## bare, unpassivated NiSi(010) (space group No. 62, Pnma setting, b shortest), surface Ni atom (bonded to 5 Si, and to Ta of the adsorbate; level with the adsorbate-free surface's top heavy atom) beside reacted Ta(NMe2)5 (split into C8H24N4Ta (on Ni and Si) and C2H6N (on Ni and Si)), coverage = 0.44/nm2
r2SCAN ΔSCF on r2SCAN+rVV10 geometries results
remark: its lab check passed, but had no case like this; the thin slab distorts; the surface is metastable, as it has a lower form; its calibration, in a metal, may not carry over; other products may be lower
Ni 2p3/2 binding energy (referenced to the Fermi level, calibrated to one measured line): 853.36 eV

## hydroxylated α-Al2O3(0001), with 15.3 bridging OH per nm², reaction O-H* + Ta(OEt)5 → O-Ta(OEt)4* + EtOH (first ligand exchange), 1.37 nm² cell
transition-state theory on r2SCAN+rVV10 results
remark: this method missed its lab check on barriers; crowded by its periodic images; the products lie above the transition state
log10 surface reaction rate constant (s⁻¹, from the adsorbed state, 100 °C): 6.4
log10 surface reaction rate constant (s⁻¹, from the adsorbed state, 200 °C): 7.7
log10 surface reaction rate constant (s⁻¹, from the adsorbed state, 300 °C): 8.6
log10 surface reaction rate constant (s⁻¹, from the adsorbed state, 400 °C): 9.2

## a-In-Zn-O (cation ratio In:Zn = 1:5), O atom (bonded to 4 Zn; 3.76 Å from the defect) at interstitial H (charge +1; as a hydroxyl; nearest metals Zn at 2.3 Å, Zn at 2.4 Å, In at 2.5 Å, In at 2.7 Å and Zn at 2.9 Å)
HSE06 on r2SCAN geometries results
remark: such values missed their lab check; a learned potential made the glass
¹⁷O C_Q: -1.96 MHz

## NH2NH adsorbed on Rh(111) precovered with 2.5 Me-amd per nm², 1.57 nm² cell, Me-amd: N,N'-dimethylacetamidinate
rev-vdW-DF2 results
minimum adsorbate–surface N–Rh distance: 2.07 Å
d(N–H) in the adsorbate: 1.03 Å
internal N-N bond length of the adsorbate: 1.44 Å

## hydroxylated α-cristobalite SiO2(101) (single silanols, 4.9 OH/nm²), reaction Si-O-H* + LaCp3 → Si-O-La(C5H5)2* + CpH (next cycle's ligand exchange; following O-H* + SiCl4 → O-SiCl3* + HCl and then O-SiCl3* + H2O → O-SiCl2(OH)* + HCl and then O-SiCl2(OH)* + H2O → O-SiCl(OH)2* + HCl and then O-SiCl(OH)2* + H2O → O-Si(OH)3* + HCl; the grafted Si is bonded to one O of the surface), simulation box cross-sectional area: 1.63 nm2
HSE06-D3(BJ)//r2SCAN+rVV10 with a ωB97M-V cluster correction results
remark: not checked against measurements
adsorption energy prior to reaction (negative values indicate binding): -1.52 eV
reaction energy from separated reactants to separated products: -0.44 eV
pre-desorption reaction energy E_rxn (vs. separated reactants): -1.23 eV
volatile by-product desorption energy: 0.79 eV

## β-Si3N4(0001) terminated with 6.0 NH2 and 6.0 NH groups per nm², reaction Ta-N-H* + AlCl3 → Ta-N-AlCl2* + HCl (next cycle's ligand exchange; following N-H* + TaCl5 → N-TaCl4* + HCl and then N-TaCl4* + NH3 → N-TaCl3(NH2)* + HCl and then N-TaCl3(NH2)* + NH3 → N-TaCl2(NH2)2* + HCl and then N-TaCl2(NH2)2* + NH3 → N-TaCl(NH2)3* + HCl and then N-TaCl(NH2)3* + NH3 → N-Ta(NH2)4* + HCl; the grafted Ta is bonded to one NH of the surface), simulation box cross-sectional area: 1.50 nm2
HSE06-D3(BJ)//r2SCAN+rVV10 results
calculated thin-slab band gap with surface states for the starting surface: 4.10 eV
E_HOMO − E_vac of the slab before the reaction step: -4.96 eV
slab ε_LUMO referenced to the vacuum level (before reaction): -0.86 eV
calculated E_gap (thin slab, incl. surface states, after reaction, any gas product removed): 4.10 eV
vacuum-aligned highest occupied eigenvalue of the slab in the final state without any gas-phase product: -5.53 eV
E_LUMO of the reacted slab vs. vacuum (any gas-phase product removed): -1.42 eV

## Hf_Si point defect near the HfO2/Si(001) interface, 1.3 Å into the Si from interface 2, the lower (001) face of Si against HfO2, at a site bonded to 4 Si
DFT-HSE06 results
remark: one site in one model; shallow levels aren't counted; includes a wider rearrangement of the stack; its depth differs with its charge
stable defect charge at EF − EV = 0, with EV that of Si: 2 e
stable charge state with the Fermi level at the conduction band minimum of Si: -2 e

## half-reaction [GeCl2(OH)2(H2O)](aq) + 2 H⁺(aq) + 2 e⁻ ⇌ [GeCl2(H2O)](aq) + 2 H2O
r2SCAN-D4/SMD//B3LYP-D4 with 12 explicit outer waters results
remark: the method's mean absolute error on like measurements is 0.30 V
standard reduction potential E° versus the standard hydrogen electrode: -0.16 V

## baddeleyite-type hafnia, substitutional La on the Hf site next to an interstitial H atom, charge +1, C1 symmetry, local vibrational mode: the highest of 2, mainly a stretch of O-H
DFT-r2SCAN results
kinetic energy distribution (KED) fraction for the H atom in the defect: 0.94
squared amplitude of the normalised mass-weighted eigenvector on one O atom at a distance of 0.98 Å from the defect H: 0.06

## CN adsorbed on Ir(100)
r2SCAN+rVV10//rev-vdW-DF2 results
remark: the same calculation in rev-vdW-DF2 missed its lab check
formation energy relative to CH4(g), NH3(g) and H2(g): 1.71 eV

## abstraction Nb(CH3)3Cl2(g) + OH(g) → Nb(CH2)(CH3)2Cl2(g) + H2O(g)
ωB97X-D3(BJ) results
O-H bond length in the second product (bond formed by the reaction): 0.96 Å
Mayer bond index for the O-H bond formed in the second product: 1.00
Hirshfeld charge on O in the second product: -0.33 e

## tetragonal Ti2CN in No. 141, vacancy-assisted Zn migration, ordered-alloy cell, substitutional defect at Ti as a complex with a Ti monovacancy
DFT-r2SCAN results
remark: this method missed its lab check
diffusion activation energy at constant vacancy concentration: 3.92 eV

## exchange reaction SiBr4(g) + AlI3(g) → SiBr3I(g) + AlBrI2(g)
CCSD(T)//ωB97X-D3(BJ) results
remark: not checked against measurements
enthalpy of reaction at 298 K: 1.4 kJ/mol

## ZrI3(ads) → ZrI2(ads) + I(ads) on Al-terminated D023-ZrAl3(110)
harmonic transition-state theory on r2SCAN+rVV10//rev-vdW-DF2 results
remark: the same calculation in rev-vdW-DF2 missed its lab check on barriers
log10 k_fwd (s⁻¹) at 200 °C: 9.7
log10 k_fwd (s⁻¹) at 300 °C: 10.2
log10 k_fwd (s⁻¹) at 400 °C: 10.5
log10 of the reverse rate constant in s⁻¹ at 300 °C, per site at unit coverages: 7.2

## HfZrO4 in Pc, Al on Hf's site next to Ti on Hf's site, polar orthorhombic phase, Hf and Zr in alternate (001) planes, charge -2, spin 1/2, about C1 symmetry, nucleus: O with 1 Hf at 2.00 Å, 1 Zr at 2.10 Å and 1 Ti at 2.13 Å, 2.13 Å from the atom with the most spin
DFT-HSE06 results
principal component of A(¹⁷O) with the smallest absolute value: -2.82 MHz
¹⁷O A-tensor eigenvalue of intermediate magnitude: 3.15 MHz
oxygen-17 hyperfine interaction tensor eigenvalue farthest from zero: 3.47 MHz
core-polarization contribution to the ¹⁷O isotropic hyperfine coupling constant: 0.67 MHz

## gaseous W(CF3)Cl5, name: pentachloro(trifluoromethyl)tungsten
G0W0@ωB97X-D3(BJ)//ωB97X-D3(BJ) results
remark: not checked against measurements
IE of occupied level 19, numbered from the top with degenerate levels merged: 23.3 eV
IE of occupied level 20, numbered from the top with degenerate levels merged: 24.8 eV
IE of occupied level 21, numbered from the top with degenerate levels merged: 25.6 eV
IE of occupied level 22, numbered from the top with degenerate levels merged: 26.3 eV
IE of occupied level 23, numbered from the top with degenerate levels merged: 38.0 eV
IE of occupied level 24, numbered from the top with degenerate levels merged: 40.6 eV

## subsurface interstitial Cl under the Si-terminated TaSi2(10-12) surface, 1.0 Cl atoms/nm², most stable site 2.15 to 4.3 Å deep
rev-vdW-DF2 results
remark: metastable, as a structure with a displaced host atom lies over 1 eV lower
largest host-lattice atomic displacement u_max: 0.81 Å
lattice distortion energy of the host: 4.29 eV

## amorphous Ga-Zn oxide (Ga:Zn = 2:1), Ga atom (bonded to 4 O at 1.78 to 1.90 Å) (the lower in coupling of 2 such), defect-free, quenched sample 7
LAK on r2SCAN geometries results
remark: such values missed their lab check; a learned potential made the glass
⁷¹Ga quadrupolar coupling constant C_Q: -18.6 MHz

## interstitial nitrogen in the Σ5 (310)[001] symmetrical tilt grain boundary of face-centred cubic Cu, 0.20 nm² of boundary per N atom, tensile test along the boundary normal at T = 0 K, in-plane lattice constants held fixed, 40-site bicrystal, shortest in-plane dimension 3.6 Å, boundary separation 12 Å
RPBE results
remark: not checked against measurements; usually a few % past an instability
ideal tensile strength (ITS, max. normal stress): 9.4 GPa

## first transition state in the aqueous cleavage of the Mo-N bond of MoO2(OH)-NHMoO2OH (a cluster model of the oxidised surface of a nitride of Mo) by HF with H3O⁺, 3 further explicit waters, etchant at 1 mol/L, its parts already together, a path on which the metal first binds the new group; at this point: Mo-F forms and H transfer
B3LYP-D4/C-PCM results
interatomic distance r(Mo-N) for the bond to the departing group: 2.079 Å
imaginary frequency (absolute value): 61 1/cm
incipient Mo–F bond length: 2.816 Å
angle between the incoming and leaving groups at the reaction center: 68 deg

## heavily doped BAs (F-43m) with 1.56% substitution of B by Si ([Si] = 5.7×10²⁰ cm⁻³), periodic charge-neutral doping, pristine r2SCAN lattice constants, SOC not included
TASK on r2SCAN geometries results
remark: the same calculation in HSE06 missed its lab check
calculated band gap change of the undoped host at the same electron concentration in a jellium background: -0.010 eV
optical effective mass of the undoped host with the same number of electrons added in a jellium background: 0.312 m0
bare free-carrier plasmon energy of the impurity-free host with the same number of added electrons in jellium: 1.59 eV

## cubic gallium(III) phosphide in No. 216, sulfur on the phosphorus sublattice at the P-core Lomer dislocation, Burgers vector 1/2⟨110⟩, line along ⟨110⟩, glide plane (001), core structure: 5/7 ring, one defect per 15.4 Å of line
dielectric-dependent r2SCAN hybrid on r2SCAN geometries results
remark: the same calculation in r2SCAN missed its lab check in Si; may be much too strong, as the cell's other dislocations add to the shear; includes the potential of a charged line, which depends on the cell; the crystal between the cell's cores is strongly sheared
segregation energy to the dislocation for charge state +1, sign chosen so that positive means attraction: 0.09 eV

## gaseous AsFBr, name: bromofluoroarsenic
G0W0@ωB97X-D3(BJ)//ωB97X-D3(BJ) results
remark: not checked against measurements
IE of occupied level 1, numbered from the top with degenerate levels merged: 8.9 eV
IE of occupied level 2, numbered from the top with degenerate levels merged: 11.3 eV
IE of occupied level 3, numbered from the top with degenerate levels merged: 11.4 eV
IE of occupied level 4, numbered from the top with degenerate levels merged: 11.8 eV
IE of occupied level 5, numbered from the top with degenerate levels merged: 12.0 eV
IE of occupied level 6, numbered from the top with degenerate levels merged: 12.1 eV

## ruthenium metal in No. 194, ordered alloy with Li substituting for 1 of 16 Ru atoms, cell formula Ru15Li, SG P-6m2, charge 0, tensile axis [0001], other σij = 0
DFT-PBEsol results
σ_true (tension, ε = 1%): 4.96 GPa
σ_true (tension, ε = 2.5%): 11.8 GPa
σ_true (tension, ε = 5%): 21.5 GPa
σ_true (tension, ε = 7.5%): 28.5 GPa
σ_true (tension, ε = 10%): 31.8 GPa
σ_true (tension, ε = 12.5%): 33.4 GPa

## CoH(PF3)4(ads) → Co(PF3)4(ads) + H(ads) on the Co(0001) surface
r2SCAN+rVV10//rev-vdW-DF2 results
remark: this method puts whole depositions too far uphill
reaction energy E_rxn, non-interacting separate adsorbates: -1.08 eV

## dissociation of adsorbed CoCl2 into CoCl* and Cl* on the Al/Co-terminated (110) surface of CoAl at a Cl precoverage of 6.6 nm⁻², slab area 0.91 × 10⁻¹⁴ cm² per cell
rev-vdW-DF2 results
remark: the saddle has no imaginary mode on a rigid slab
Co–Cl distance in the transition state, breaking bond: 3.32 Å
q_ads(TS), net Bader charge: -1.30 e
ZPVE correction to the forward barrier height: -0.01 eV

## SiH4* on CsCl-structured RuSi(110), Ru/Si-terminated, precovered with 12.3 F nm⁻², slab area 0.97 × 10⁻¹⁴ cm² per cell
RPBE//rev-vdW-DF2 results
remark: the same calculation in rev-vdW-DF2 missed its lab check on clean surfaces; the surface itself rearranges; the layer rearranges into a lower form than its reference; an adsorbed state may be short-lived; only a state on top of the layer, and a chemisorbed one may have been missed; it may split as it lands; the layer has a lower arrangement that the search missed; may include a further rebuilding of the surface
Ead (negative = bound): 0.16 eV

## rhombohedral Sb2Te3 in R-3m, interstitial Ar
r2SCAN+rVV10 results
Ar–Te nearest-neighbour bond length for charge 0: 3.13 Å

## monoclinic zirconium dioxide in No. 14, substitutional Cl on the O site next to substitutional Si on the Zr site, charge 0, spin 1/2, on the O site with 3 Zr at a mean 2.09 Å, about C1 symmetry, nucleus: Zr with 7 O at 2.07 to 2.27 Å, 3.18 Å from the atom with the most spin
DFT-HSE06 results
remark: hardly checked against measurements for such a metal; this charge is never the stable one; the orbital term is left out, and may be large; the isotropic part lacks core polarization
⁹¹Zr anisotropic hyperfine coupling constant b (A∥ = a + 2b): -7.20 MHz

## reaction Ru(acac)3* → Ru(acac)2* + acac* on Al/Ru-terminated RuAl(110), acac: acetylacetonate
harmonic transition-state theory on rev-vdW-DF2 results
remark: this method missed its lab check on barriers
log10 k_fwd (s⁻¹) at 200 °C: 8.3
log10 k_fwd (s⁻¹) at 300 °C: 9.0
log10 k_fwd (s⁻¹) at 400 °C: 9.5
log10 of the reverse rate constant in s⁻¹ at 300 °C, per site at unit coverages: 1.0
log10 γ at 300 °C, γ = reaction probability per gas-surface collision: 0.0

## pristine β-Ga2O3(010), reaction Ga* + 3 HCl(g) + 2 CH3CN(g) → Ga vacancy holding 3 H + GaCl3(CH3CN)2(g) at a top Ga atom (originally bonded to 3 O), periodic surface cell, 1.37 nm² in area
RPBE//r2SCAN+rVV10 results
remark: not checked against measurements; the surface is metastable, as it has a lower form
overall reaction energy per atom removed: -4.47 eV

## the gas-phase dissociative ionization e⁻ + Nb(O)HEt2 → Nb(O)HEt + C2H5⁺ + 2 e⁻
CCSD(T)//ωB97X-D3(BJ) results
remark: not checked against measurements; some of this molecule's thresholds have a large triples correction
Eth (thermochemical, 0 K): 10.99 eV